DFT results

rev-vdW-DF2 predicts that Si3H8 adsorbed on Si-terminated HfSi(210) (axes b < c < a) (remark: an adsorbate has partly split) has a shortest Si–Hf bond length between adsorbate and surface of 2.74 angstrom, a shortest bond from adsorbate Si to surface Si of 2.76 angstrom, a shortest H–Hf bond length between adsorbate and surface of 1.99 angstrom, a maximum Si–H bond distance in the adsorbate of 1.65 angstrom and a maximum Si-Si bond length within the adsorbate of 2.84 angstrom.